Computed values

[HSE06+D3(BJ)] interstitial H defect in the near-interface region of an amorphous HfO₂/monolayer WS₂ stack, interface 2, 0.4 Å deep in monolayer WS₂, binds 1 O when in charge state +1 and 1 Hf when in charge state -1 (remark: one site in one model): closest-neighbor bond length of the H atom, to S, charge state 0 = 1.401 angstrom, Q(H) from IAO analysis, charge state 0 = 0.04 e, Hirshfeld spin population of the most spin-polarized atom, W, charge state 0 = 0.54 μB